* polar orthorhombic (Pca21) HfO2 with Mg on 3.12% of the cation sites and compensating vacancies on 1.56% of the O sites, (001) film at +3% biaxial strain, one quasi-random Hf31MgO63 cell: DFT-LDA (remark: not checked against measurements) tr(ε^S)/3 (static, relative) 24.3, clamped out-of-plane dielectric constant of the film (static) 24.1, average high-frequency dielectric constant ε_∞ 5.06, static dielectric tensor component ε_11 at fixed strain, with 1 along the long axis a 20.7, κ along b (static, fixed strain) 28.1, ε_cc(0) at fixed strain, c being the polar axis 24.1
* polar Pca2₁ phase of Hf0.5Zr0.5O2 with 3.12 cat.% Lu and 3.12 cat.% Ta, fully relaxed, single Hf15Zr15LuTaO64 SQS: DFT (PBEsol) tr(ε^S)/3 (static, relative) 24.4, static dielectric tensor component ε_11 at fixed strain, with 1 along the long axis a 21.5, κ along b (static, fixed strain) 26.9, ε_cc(0) at fixed strain, c being the polar axis 24.7
* rutile cell of 16 TiO2 formula units with 2 Ti replaced with Al and 1 O atom removed, lowest arrangement found, (101) film strained 50% of the way to the lattice of MoO2, space group P1, the ideal rutile cell's axes, single domain at 0 K and fixed strain: r2SCAN+rVV10 with PBEsol's Born charges and ε∞ (remark: this method missed its lab check; the rutile cell can't hold a distortion that may lower it; for one orientation of the dopants; the cell is polar, so this may be a frozen ferroelectric's response; undoped rutile TiO2 comes out much too soft) orientationally averaged static dielectric constant 124, static dielectric constant ε_s normal to the film plane 179, ε_s along a 81.0, static relative permittivity along the b axis 98.1, static dielectric constant along c 192
* monoclinic (P21/c) ZrO2 with Ga on 6.25% of the cation sites and compensating vacancies on 1.56% of the O sites, stress-free, one quasi-random Zr30Ga2O63 cell: r2SCAN meta-GGA tr(ε^S)/3 (static, relative) 19.7, smallest principal value of ε_r^S (static) 16.6, intermediate principal static dielectric constant at constant strain 20.3, maximum principal static dielectric constant, strain-clamped 22.1
* perovskite SrHfO3, (110) film at 0% biaxial strain, space group P-1, pseudocubic axes a ≤ b, single domain at 0 K and fixed strain: r2SCAN+rVV10 with PBEsol's Born charges and ε∞ (remark: not checked against measurements) orientationally averaged static dielectric constant 27.6, static dielectric constant ε_s normal to the film plane 27.8, ε_s along a 28.3, static relative permittivity along the b axis 27.3, static dielectric constant along c 27.1
* rutile cell of 8 TiO2 formula units with substitution of 1 Dy for Ti and 1 F for O, most stable arrangement identified, unstressed, Cm (No. 8), ideal rutile frame with a ≤ b, mechanically clamped monodomain at 0 K: r2SCAN+rVV10 with PBEsol's Born charges and ε∞ (remark: this method missed its lab check; undoped rutile TiO2 comes out much too soft) orientationally averaged static dielectric constant 66.9, ε_s along a 69.1, static relative permittivity along the b axis 69.1, static dielectric constant along c 62.6
* Ni-doped polar orthorhombic HfO2 (Pca2₁) with Ni on 3.12% of cation sites and charge-compensating vacancies on 1.56% of O sites, fully relaxed, single Hf31NiO63 SQS: r2SCAN meta-GGA tr(ε^S)/3 (static, relative) 21.2, static dielectric tensor component ε_11 at fixed strain, with 1 along the long axis a 18.9, κ along b (static, fixed strain) 22.8, ε_cc(0) at fixed strain, c being the polar axis 21.9
* dual cation-doped m-ZrO2 (P21/c) with La on 6.25% and Y on 6.25% of cation sites and charge-compensating vacancies on 3.12% of O sites, fully relaxed, single Zr28La2Y2O62 SQS: HSE06 hybrid DFT tr(ε^S)/3 (static, relative) 20.0, smallest principal value of ε_r^S (static) 17.4, intermediate principal static dielectric constant at constant strain 20.5, maximum principal static dielectric constant, strain-clamped 22.1
* t-phase HfO2 (P42/nmc) with 12.5% Dy (cation-site basis) and 3.12% compensating O vacancies (O-site basis), fully relaxed, single Hf28Dy4O62 SQS: DFT (PBEsol) (remark: the same calculation in r2SCAN+rVV10 missed its lab check; the tetragonal cell is distorted, and is tetragonal only on average; the cell is held, and may deform if free) tr(ε^S)/3 (static, relative) 30.8, smallest principal value of ε_r^S (static) 28.1, intermediate principal static dielectric constant at constant strain 31.2, maximum principal static dielectric constant, strain-clamped 33.0
* cation–anion co-doped tetragonal ZrO2 (P42/nmc) with Y on 6.25% of cation sites and F on 3.12% of anion sites, fully relaxed, single Zr30Y2O62F2 SQS: HSE06 hybrid DFT (remark: the same calculation in r2SCAN+rVV10 missed its lab check) tr(ε^S)/3 (static, relative) 55.4, smallest principal value of ε_r^S (static) 19.2, intermediate principal static dielectric constant at constant strain 68.6, maximum principal static dielectric constant, strain-clamped 78.4
* HfO2 in the tetragonal P42/nmc phase with 6.25% silicon substitution on the cation sublattice, fully relaxed, single Hf30Si2O64 SQS: DFT (PBEsol) (remark: the same calculation in r2SCAN+rVV10 missed its lab check; the tetragonal cell is distorted, and is tetragonal only on average; the cell is held, and may deform if free; functionals disagree widely) tr(ε^S)/3 (static, relative) 45.2, smallest principal value of ε_r^S (static) 20.3, intermediate principal static dielectric constant at constant strain 47.2, maximum principal static dielectric constant, strain-clamped 68.2
* tetragonal (P42/nmc) Hf0.5Zr0.5O2 with Al on 6.25% of the cation sites, Y on 6.25% of the cation sites and compensating vacancies on 3.12% of the O sites, stress-free, one quasi-random Hf14Zr14Al2Y2O62 cell: DFT-LDA (remark: the same calculation in r2SCAN+rVV10 missed its lab check; the tetragonal cell is distorted, and is tetragonal only on average) tr(ε^S)/3 (static, relative) 26.7, smallest principal value of ε_r^S (static) 24.2, intermediate principal static dielectric constant at constant strain 26.2, maximum principal static dielectric constant, strain-clamped 29.6
* polar Pca2₁ phase of ZrO2 with 12.5 cat.% Y and compensating vacancies on 3.12% of O sites, the Y filling adjacent cation planes perpendicular to b in turn, no applied stress or strain, modeled with a Zr28Y4O62 cell: HSE06 hybrid DFT (remark: the polar phase is strongly distorted) tr(ε^S)/3 (static, relative) 26.8, average high-frequency dielectric constant ε_∞ 4.52, static dielectric tensor component ε_11 at fixed strain, with 1 along the long axis a 21.9, κ along b (static, fixed strain) 27.0, ε_cc(0) at fixed strain, c being the polar axis 31.6
* Nd-doped polar orthorhombic HfO2 (Pca2₁) with Nd on 6.25% of cation sites and charge-compensating vacancies on 1.56% of O sites, (001) growth plane, -2% biaxial strain, disorder represented by a single quasi-random Hf30Nd2O63 supercell: DFT (PBEsol) (remark: not checked against measurements) tr(ε^S)/3 (static, relative) 21.6, clamped out-of-plane dielectric constant of the film (static) 23.3, average high-frequency dielectric constant ε_∞ 5.12, static dielectric tensor component ε_11 at fixed strain, with 1 along the long axis a 19.0, κ along b (static, fixed strain) 22.6, ε_cc(0) at fixed strain, c being the polar axis 23.3
* polar orthorhombic (Pca2_1) ZrO2, Gd on 6.25% of cation sites, Ge on 3.12% of cation sites, compensating O vacancies on 1.56% of O sites, fully relaxed, single Zr29Gd2GeO63 SQS: DFT (PBEsol) tr(ε^S)/3 (static, relative) 28.8, static dielectric tensor component ε_11 at fixed strain, with 1 along the long axis a 23.1, κ along b (static, fixed strain) 29.9, ε_cc(0) at fixed strain, c being the polar axis 33.5
* rutile cell of 8 TiO2 formula units with substitution of 2 Al for Ti and 2 Cl for O, most stable arrangement identified, unstressed, Cm (No. 8), ideal rutile frame with a ≤ b, mechanically clamped monodomain at 0 K: DFT-LDA (remark: the same calculation in r2SCAN+rVV10 missed its lab check; the cell is polar, so this may be a frozen ferroelectric's response; undoped rutile TiO2 comes out much too soft) orientationally averaged static dielectric constant 32.1, ε_s along a 26.5, static relative permittivity along the b axis 26.5, static dielectric constant along c 43.2
* monoclinic HfO2, space group P21/c, doped with scandium (12.5% of cation sites) and containing 3.12% compensating oxygen vacancies, fully relaxed, single Hf28Sc4O62 SQS: DFT (PBEsol) tr(ε^S)/3 (static, relative) 17.8, smallest principal value of ε_r^S (static) 15.2, intermediate principal static dielectric constant at constant strain 18.5, maximum principal static dielectric constant, strain-clamped 19.5
* t-phase HfO2 (P42/nmc) with 3.12% Be (cation-site basis) and 1.56% compensating O vacancies (O-site basis), -2% biaxial strain relative to the polar phase's (001) plane, lowest-energy orientation for this phase, one Hf31BeO63 SQS cell: r2SCAN+rVV10 (remark: this method missed its lab check; the tetragonal cell is distorted, and is tetragonal only on average) tr(ε^S)/3 (static, relative) 30.6, out-of-plane static dielectric constant (constant strain, c axis in plane) 36.8, smallest principal value of ε_r^S (static) 18.0, intermediate principal static dielectric constant at constant strain 33.9, maximum principal static dielectric constant, strain-clamped 39.9
* tetragonal (P42/nmc) Hf0.5Zr0.5O2 with La on 6.25% of the cation sites, Ti on 3.12% of the cation sites and compensating vacancies on 1.56% of the O sites, stress-free, one quasi-random Zr15Hf14La2TiO63 cell: r2SCAN+rVV10 (remark: this method missed its lab check; the tetragonal cell is distorted, and is tetragonal only on average) tr(ε^S)/3 (static, relative) 44.4, smallest principal value of ε_r^S (static) 21.5, intermediate principal static dielectric constant at constant strain 48.4, maximum principal static dielectric constant, strain-clamped 63.2
* Hf0.5Zr0.5O2 in the tetragonal P42/nmc phase with 3.12% germanium substitution on the cation sublattice, fully relaxed, single Zr16Hf15GeO64 SQS: HSE06 hybrid DFT (remark: the same calculation in r2SCAN+rVV10 missed its lab check; functionals disagree widely) tr(ε^S)/3 (static, relative) 53.9, smallest principal value of ε_r^S (static) 18.8, intermediate principal static dielectric constant at constant strain 69.9, maximum principal static dielectric constant, strain-clamped 72.9
* tetragonal (P42/nmc) HfO2 co-doped with 12.5 at.% Ga and 12.5 at.% Ta (cation basis), fully relaxed, single Hf24Ga4Ta4O64 SQS: HSE06 hybrid DFT (remark: the same calculation in r2SCAN+rVV10 missed its lab check; the tetragonal cell is distorted, and is tetragonal only on average; the cell is held, and may deform if free; functionals disagree widely) tr(ε^S)/3 (static, relative) 35.9, smallest principal value of ε_r^S (static) 17.3, intermediate principal static dielectric constant at constant strain 39.8, maximum principal static dielectric constant, strain-clamped 50.6
* monoclinic (P21/c) HfO2 with La on 6.25% of the cation sites and compensating vacancies on 1.56% of the O sites, clamped to the polar phase's (001) plane at -1% biaxial strain, in its own lowest orientation, one quasi-random Hf30La2O63 cell: r2SCAN+rVV10 (remark: not checked against measurements) tr(ε^S)/3 (static, relative) 17.6, static relative permittivity perpendicular to the film plane, strain held fixed, long axis along the normal and twofold axis lying in the plane 15.5, average high-frequency dielectric constant ε_∞ 4.61, smallest principal value of ε_r^S (static) 15.0, intermediate principal static dielectric constant at constant strain 18.6, maximum principal static dielectric constant, strain-clamped 19.2
* Tb-doped polar orthorhombic HfO2 (Pca2₁) with Tb on 12.5% of cation sites and charge-compensating vacancies on 3.12% of O sites, fully relaxed, single Hf28Tb4O62 SQS: r2SCAN+rVV10 tr(ε^S)/3 (static, relative) 22.1, static dielectric tensor component ε_11 at fixed strain, with 1 along the long axis a 19.3, κ along b (static, fixed strain) 22.2, ε_cc(0) at fixed strain, c being the polar axis 24.7
* t-phase ZrO2 (P42/nmc) with 12.5% Dy (cation-site basis) and 3.12% compensating O vacancies (O-site basis), fully relaxed, single Zr28Dy4O62 SQS: DFT (PBEsol) (remark: the same calculation in r2SCAN+rVV10 missed its lab check) tr(ε^S)/3 (static, relative) 38.4, smallest principal value of ε_r^S (static) 30.4, intermediate principal static dielectric constant at constant strain 38.1, maximum principal static dielectric constant, strain-clamped 46.9